Computed values

| Formula | Method | Remark | Result |
|---|---|---|---|
| amorphous Si55Zr25Ti20 oxide | r2SCAN+rVV10 | a learned potential made the glass | gravimetric density 3.289 g/cm3; elastic modulus 88.2 GPa; mean number of nearest neighbours around a cation 4.71; mean nearest-neighbour bond distance 1.831 Å; formation energy per atom -3.17 eV per atom |
| amorphous As10Te90 | r2SCAN+rVV10 | a learned potential made the glass | gravimetric density 5.656 g/cm3; elastic modulus 19.0 GPa; average atomic coordination 2.32; formation energy per atom 0.127 eV per atom |